Crystal; Theory; Remark; Thermochemical threshold E_th(0 K) [eV]
electron-impact fragmentation of MgBr(OH) gas into the positive ion MgBr⁺ and the negative ion OH⁻; r2SCAN-D4//ωB97X-D3(BJ); not checked against measurements; 10.51